a free-standing (010) film of 6 cation layers cut from antipolar orthorhombic (Pbca) ZrO2, indexed on a 10.1 × 5.3 × 5.1 Å cell, at +3% biaxial strain, bare
functional: r2SCAN+rVV10
remark: not checked against measurements; it may have no barrier to the lower form; only metastable
magnitude of the in-plane cation–anion polar displacement at the film center: 0.063 Å
magnitude of the relative cation–anion displacement along the surface normal in the middle of the slab: 0.000 Å

M-phase (P21/c) HfO₂ (1̄01) film with 6 layers of metal ions and vacuum on both sides, clean slab
functional: r2SCAN+rVV10
remark: not checked against measurements
magnitude of the in-plane cation–anion polar displacement at the film center: 0.064 Å
magnitude of the relative cation–anion displacement along the surface normal in the middle of the slab: 0.000 Å

freestanding (001) film of orthorhombic TiO₂ (brookite, space group Pbca) with a thickness of 7 cation layers, hkl relative to a 9.2 Å × 5.4 Å × 5.1 Å cell, unpassivated
functional: r2SCAN+rVV10
remark: not checked against measurements
magnitude of the in-plane cation–anion polar displacement at the film center: 0.026 Å
magnitude of the relative cation–anion displacement along the surface normal in the middle of the slab: 0.000 Å

unsupported (110) nanosheet comprising 2 cationic layers of t-Hf₀.₅Zr₀.₅O₂ (P42/nmc), indices based on a 3.6 × 3.6 × 5.2 Å unit cell, layered Hf/Zr ordering, 2 adsorbed H₂O per face, 26 Å² surface cell
functional: r2SCAN+rVV10
remark: not checked against measurements
magnitude of the in-plane cation–anion polar displacement at the film center: 0.044 Å
magnitude of the relative cation–anion displacement along the surface normal in the middle of the slab: 0.002 Å